DFT results

Crystal; Functional; Remark; Result
AlAs0.25P0.3125Sb0.4375/InP, pseudomorphic on InP(110); HSE06 + spin-orbit coupling; -; "CBO (InP − AlAs0.25P0.3125Sb0.4375) -0.481 eV; VBO (AlAs0.25P0.3125Sb0.4375 − InP) 0.380 eV; theoretical band gap of AlAs0.25P0.3125Sb0.4375 1.486 eV; theoretical band gap of InP 1.384 eV"
hexagonal MoS2(0001) on top of cubic PbS(111); r²SCAN+rVV10 with HSE06 band edges; -; VBO (MoS2 − PbS) -1.16 eV
a-HfO2 with a largely disordered BaZr metal gate, with 4.5 interfacial O atoms per nm²; r2SCAN; "a learned potential made the glass; this method failed its lab check"; WF_eff 3.299 eV
VNi2Ga on top of SiGe(110); r2SCAN; -; specific interface energy γi 0.56 J/m²